crystal; space group; method; interstitial electron count per f.u.
Zr8Sb; I4/mmm; r2SCAN; 0.04
Sr6SnGe2; Immm; r2SCAN; 0.77